Simulation summary

bare W(110) versus amorphous SiO2 with 4.1 OH per nm², initial uptake of dichlorobis(cyclopentadienyl)hafnium after the inhibitor (dimethylamino)trimethylsilane (100 Pa; a layer with a one-molecule gap in each cell wherever it stays), precursor at 10 Pa by transition-state theory on r2SCAN+rVV10 (no better than guessing on published processes) (remark: this method missed its lab check on sticking probabilities; first steps on ideal surfaces, not a film's selectivity; one patch of a glass that a learned potential made; the reference surface relaxed to a lower form; the slab has a lower form; this approach missed its lab check on selectivity; uptake on SiO2 may be too high; uptake on W(110) may be too high) -> log10 of the uptake rate ratio of W(110) to SiO2 at 150 °C 14.5, log10 of the uptake rate ratio of W(110) to SiO2 at 250 °C 12.6